According to PBE, ZrAg2 [I4/mmm] has a density of 8.839 g/cm^3, a nearest-neighbor distance averaged over all atoms of 2.918 angstrom, a lattice parameter a of 3.569 angstrom, a cell length c of 9.055 angstrom and an average Zr-site bond length (10 nearest neighbors) of 2.966 angstrom.
At the PBE level, cubic SrTiO3 [Pm-3m] (+2% biaxial strain in the (001) plane) shows an orientationally averaged electronic relative permittivity εr,∞ of 6.270. When unstrained SrTiO3 (perovskite, Pm-3m) is measured, the electronic permittivity is 5.2.